DFT results

HSE06 on r2SCAN+rVV10 geometries run on polar orthorhombic (Pca21) Hf0.5Zr0.5O2 with Zn on 3.12% of the cation sites and compensating vacancies on 1.56% of the O sites, (001) film at -2% biaxial strain, one quasi-random Zr16Hf15ZnO63 cell, lowest unconstrained path found for polarization reversal in 32 formula units finished: theoretical bandgap energy (at the transition state) = 5.27 eV
HSE06 on r2SCAN+rVV10 geometries run on HfSSe (S-Hf-Se upward) stacked on GaSe in the AbbA CbA configuration, stacking written from the bottom layer up, anion sites capitalized, lattice mismatch fully accommodated by strain (remark: not checked against measurements) finished: theoretical bandgap energy = 1.46 eV
HSE06 on r2SCAN+rVV10 geometries run on rock salt AlN with As on 2.08% of the anion sites, no applied stress or strain, modeled with an Al48N47As cell (remark: this method missed its lab check) finished: theoretical bandgap energy (counting any defect levels) = 5.03 eV
HSE06 on r2SCAN+rVV10 geometries run on wurtzite-type AlN containing O at 6.25% of anion sites and charge-balancing cation vacancies at 2.08% of cation sites, epitaxial (0001) film, in-plane biaxial strain of +2%, Al47N45O3 supercell (remark: this method missed its lab check) finished: theoretical bandgap energy (counting any defect levels) = 4.41 eV
HSE06 on r2SCAN+rVV10 geometries run on polar orthorhombic Hf0.5Zr0.5O2 (space group Pca2_1) with 3.12% of the cations replaced by Y and 1.56% of the anions replaced by H, unstressed, one Zr16Hf15YO63H SQS, uniform polarization inversion, polar → tetragonal → reversed polar finished: theoretical bandgap energy (at the transition state) = 5.80 eV
HSE06 on r2SCAN+rVV10 geometries run on (Nd, Ta) co-doped rutile TiO2 with 1 Nd and 1 Ta on Ti sites in 16 formula units, lowest in energy of the arrangements tried, relaxed to σ_ij = 0, Cm space group (remark: not checked against measurements; the rutile cell is partly reconstructed; the rutile cell can't hold a distortion that may lower it; 4f levels left out) finished: theoretical bandgap energy = 3.41 eV
HSE06 on r2SCAN+rVV10 geometries run on calcium- and zirconium-codoped wurtzite AlN, with 16.7% and 16.7% of cation sites occupied, respectively, uniform switching path through layered-hexagonal, (0001) film, ε_biax = 0%, one quasirandom Al32Ca8Zr8N48 cell finished: theoretical bandgap energy (at the transition state) = 1.70 eV
HSE06 on r2SCAN+rVV10 geometries run on Mg/Sn co-doped rocksalt GaN with 16.7% Mg and 16.7% Sn on the cation sites, relaxed lattice parameters and positions (zero stress), one Ga32Mg8Sn8N48 SQS, no configurational averaging (remark: this method missed its lab check) finished: theoretical bandgap energy (counting any defect levels) = 2.15 eV
HSE06 on r2SCAN+rVV10 geometries run on wurtzite ZnS alloyed with Ca at 8.33% of the cation sites, no applied stress, one quasirandom Zn44Ca4S48 supercell, single-domain homogeneous reversal by way of the h-BN-type structure finished: theoretical bandgap energy (at the transition state) = 2.69 eV
GGA-PBEsol run on vacancy-compensated Ba-doped Pca2₁ Hf0.25Zr0.75O2, Ba on 3.12% of cation sites and vacancies on 1.56% of O sites, relaxed lattice parameters and positions (zero stress), one Zr24Hf7BaO63 SQS, no configurational averaging (remark: not checked against measurements) finished: theoretical bandgap energy (counting any defect levels) = 3.71 eV
HSE run on gallium and vanadium co-doped tetragonal-phase ZrO2 (P42/nmc), at 9.38% and 9.38% of cation sites, respectively, relaxed lattice parameters and positions (zero stress), one Zr26Ga3V3O64 SQS, no configurational averaging (remark: not checked against measurements; the tetragonal cell is distorted, and is tetragonal only on average) finished: theoretical bandgap energy (counting any defect levels) = 3.85 eV
r2SCAN+rVV10 run on ferroelectric orthorhombic (Pca2_1) ZrO2 with 1.56% uncompensated oxygen vacancies (per O site), coherent with the polar phase's (111) plane at +2% biaxial strain, in its own energetically preferred orientation, Zr32O63 simulation cell (remark: not checked against measurements) finished: theoretical bandgap energy (counting any defect levels) = 1.57 eV